| compound | symmetry | case | method | result | expt. |
|---|---|---|---|---|---|
| DySc2Ta3N6 | P63/mcm | - | r2SCAN | density 10.88 g/cm³; energy above competing phases 23 meV/atom; states at Fermi level 0.01 per eV per atom | - |
| ZnGaPS | P3m1 | - | r2SCAN | density 4.11 g/cm³; energy above competing phases 27 meV/atom; cohesive energy 3.39 eV/atom | - |
| Hf2ZrTcO | P4/mmm | - | PBEsol | density 11.79 g/cm³; energy above competing phases -30 meV/atom; states at Fermi level 0.48 per eV per atom | - |
| ThVO4Br | Cmcm | - | r2SCAN+rVV10 | density 5.67 g/cm³; energy above competing phases 9 meV/atom; cohesive energy 6.49 eV/atom | - |
| Ta5Sn2Ge | I4/mcm | - | r2SCAN | density 13.95 g/cm³; energy above competing phases 62 meV/atom; cohesive energy 6.35 eV/atom; states at Fermi level 0.45 per eV per atom | - |
| LaNdRhIrO6 | P21 | - | r2SCAN | density 8.98 g/cm³; energy above competing phases 33 meV/atom | - |
| Fr2CsH3 | P-3m1 | - | r2SCAN | density 4.77 g/cm³; energy above competing phases 0 meV/atom | - |
| Hf6Ni5Sb8 | I-4 | - | r2SCAN | density 10.64 g/cm³; energy above competing phases 73 meV/atom; cohesive energy 4.87 eV/atom | - |
| Ti6Si2C | P-62m | - | r2SCAN | density 4.65 g/cm³; energy above competing phases 32 meV/atom; cohesive energy 5.70 eV/atom; states at Fermi level 0.36 per eV per atom | - |
| Ti3Bi | Pm-3n | - | r2SCAN | density 7.81 g/cm³; energy above competing phases 5 meV/atom; cohesive energy 4.27 eV/atom; states at Fermi level 0.52 per eV per atom | - |
| Al2TeS4 | I4/m | - | r2SCAN | density 3.07 g/cm³; energy above competing phases 21 meV/atom; cohesive energy 3.91 eV/atom | - |
| Zr3Mo2Ge3 | P63/mcm | - | r2SCAN | density 8.00 g/cm³; energy above competing phases 73 meV/atom; cohesive energy 5.64 eV/atom; states at Fermi level 0.45 per eV per atom | - |
| SrAgAs | P63/mmc | - | rev-vdW-DF2 | density 6.05 g/cm³; energy above competing phases -71 meV/atom | - |
| Rh2Ir | Pnma | - | HSE06 | density 16.16 g/cm³; energy above competing phases 10 meV/atom | - |
| BaMnAlF7 | C2/c | - | r2SCAN+U | density 4.53 g/cm³; energy above competing phases -5 meV/atom | - |
| Mn23SbO48 | Cmmm | - | r2SCAN+U | density 5.28 g/cm³; energy above competing phases 5 meV/atom; states at Fermi level 0.06 per eV per atom | - |
| InSiAsSe | R3m | - | r2SCAN+rVV10 | density 4.76 g/cm³; energy above competing phases 94 meV/atom; cohesive energy 3.61 eV/atom | - |
| bismuth oxide (Bi2O3) | P-421c | - | PBEsol | density 9.18 g/cm³; energy above competing phases 25 meV/atom | density = 9.14 g/cm³ (β, tetragonal) |
| RaTcO3 | P63/mmc | - | r2SCAN | density 8.53 g/cm³; energy above competing phases -93 meV/atom; cohesive energy 5.58 eV/atom | - |
| GeSi2As3 | C2/m | - | r2SCAN+rVV10 | density 4.22 g/cm³; energy above competing phases -1 meV/atom; cohesive energy 3.91 eV/atom | - |
| FeThTe | F-43m | no spin | r2SCAN | density 10.16 g/cm³; cohesive energy 4.64 eV/atom | - |
| LiSm3SiTe3S4 | P63 | - | r2SCAN | density 5.56 g/cm³; energy above competing phases 30 meV/atom | - |
| SnGe2I6 | R-3 | - | r2SCAN+rVV10 | density 5.08 g/cm³; energy above competing phases 4 meV/atom; cohesive energy 2.63 eV/atom | - |
| ZnAl2Si4P2S | R3m | - | r2SCAN | density 2.67 g/cm³; energy above competing phases 41 meV/atom; cohesive energy 4.16 eV/atom | - |